First-principles data

According to r2SCAN + spin-orbit coupling, Mn1 P3 Pt7 Sr2 [I4̄m2] has an orbital moments (spins along c, Mn) of 0.027 μB and an orbital moments (spins along a, Mn) of 0.023 μB. According to r2SCAN, Au1 Cs1 F4 [Immm] has an electron Frohlich coupling of 15.2. According to r2SCAN, Ir1 S4 Y5 [I4/mmm] has a field gradient Vzz (Ir) of 13.5 ×10²¹ V/m², a field gradient's asymmetry (Ir) of 0.00, a quadrupole coupling size (Ir) of 267 MHz and a highest NQR line (Ir) of 133 MHz. According to r2SCAN, Mn2 Ti1 V1 [P4/mmm] has an elastic constant (C13) of -6.0 GPa and an elastic constant (C33) of 74.9 GPa. According to r2SCAN+U+rVV10, Mn(CO3)(O2) [P1] has an elastic constant (C45) of 2.0 GPa, an elastic constant (C46) of -3.4 GPa and an elastic constant (C56) of -0.9 GPa. At the r2SCAN level, the 193Ir Mössbauer resonance in Ga4 Ir1 Ni1 Sr2 [Amm2] shows a quadrupole splitting (Ir) of 2.97 mm/s, a field gradient Vzz (Ir) of 19.0 ×10²¹ V/m² and a field gradient's asymmetry (Ir) of 0.27. According to r2SCAN + spin-orbit coupling, CB electrons in Bi2 In4 S9 [P2₁/m] has a Seebeck coefficient at 300 K (doping 1e+21 per cm³) of -12 μV/K. According to HSE06 + spin-orbit coupling, Ba5 Bi2 O1 Te1 [P4/mmm] has a undoped conductivity over relaxation time (a, 300 K) of 0.00076 ×10¹⁸ per Ω m s, a undoped conductivity over relaxation time (a, 600 K) of 0.090 ×10¹⁸ per Ω m s, a undoped conductivity over relaxation time (a, 900 K) of 0.55 ×10¹⁸ per Ω m s, a undoped conductivity over relaxation time (c, 300 K) of 6.7e-05 ×10¹⁸ per Ω m s, a undoped conductivity over relaxation time (c, 600 K) of 0.0077 ×10¹⁸ per Ω m s and a undoped conductivity over relaxation time (c, 900 K) of 0.051 ×10¹⁸ per Ω m s.